At the DFT (PBEsol) level, Pd substituting for Cu (next to 6 Hf and 3 Zn) in HfCuZn (P31m) (1 in 9) shows a density of states within about 0.4 eV of the Fermi level of 0.608 states/eV per atom. At the hybrid DFT (HSE06) level, In substituting for Ga (site 1 of 2) in Cu11Ga3 (Pm) (1 in 6) shows a density of states within about 0.4 eV of the Fermi level of 0.240 states/eV per atom. According to hybrid DFT (HSE06), Sc4CSeS2 (#65) has a bulk modulus of 112 GPa. At the DFT (PBEsol) level, Cu replacing Ru (site 4 of 10) in MoRu5Co (#156) (3.33% Cu-doped) shows a density of states within about 0.4 eV of the Fermi level of 0.990 states/eV per atom, a spin polarisation near the Fermi level of -0.56 % and a largest spin moment on one atom of 1.133 μB. At the DFT (r2SCAN) level, a (001)-oriented surface of Sn3Se4 (#12) (18.6 Å thick layer) shows a mean distance to the nearest neighbour of 2.738 Å, a distance between the film's outermost nuclei of 17.84 Å and a shortest distance between two atoms of 2.569 Å. According to DFT (PBEsol), the (101) surface of Ti3FeRh2 (P4/mmm) (11.2 Å film) has a density of states within about 0.2 eV of the Fermi level of 0.831 states/eV per atom. According to DFT (r2SCAN), La4NiPt5Mn2Si8 (#42) has a mean distance from Pt to its 4 nearest neighbours of 2.488 Å. At the DFT (r2SCAN) level, CrRh2Sn (#123) shows a lattice constant a of 4.162 Å and a lattice constant c of 3.540 Å. According to N12, the (100) surface of CaRuCuSi2 (I-4m2) (6.0 Å film) (remark: doubtful: it includes the strain energy of another functional's geometry) has a surface energy of 1.63 J/m². According to hybrid DFT (HSE06), tetragonal SnTiO3 has a lattice constant a of 3.791 Å, a lattice constant c of 4.660 Å, a density of 5.321 g/cm³, a mean distance to the nearest neighbour of 1.941 Å and a mean distance from Sn to its 8 nearest neighbours of 2.601 Å. At the hybrid DFT (HSE06) level, Sb replacing In in delafossite AgInO2 (#166) (7.69% Sb-doped) shows a computed widest gap near the Fermi level of 1.022 eV. Experiment gives undoped AgInO2 (α, delafossite, R-3m) a band gap of 1.9 eV. At the DFT (r2SCAN) level, a (010)-oriented surface of Mg2MnGaN4 (#31) (11.4 Å thick layer) shows a computed band gap of 0.43 eV.